formula & space group & method & result \\
\hline
La2NiO4 & I4/mmm & r2SCAN+U & nearest neighbours (Ni–O) 1.94 Å; nearest neighbours (La–O) 2.33 Å \\
Ruddlesden-Popper strontium orthostannate & I4/mmm & DFT-r2SCAN & nearest neighbours (Sn–O) 2.03 Å; nearest neighbours (Sr–O) 2.40 Å \\
Pb₇SnTe₈ & Fm3̄m & r2SCAN+rVV10 & nearest neighbours (Sn–Te) 3.20 Å; nearest neighbours (Pb–Te) 3.24 Å \\
YbB2 & P6/mmm & DFT-r2SCAN & nearest neighbours (B–B) 1.87 Å; nearest neighbours (Yb–B) 2.67 Å \\